DFT results

Compound; Symmetry; Case; Method; Remark; Result
ZrSSe; Pmn2_1; 2D slab, N = 3 layers; rVV10; doubtful; conduction band minimum below the vacuum level 5.32 eV
SrPdSi3(100) surface; I4mm; 10.7 Å slab; LDA; -; computed VBM–CBM gap 0.00 eV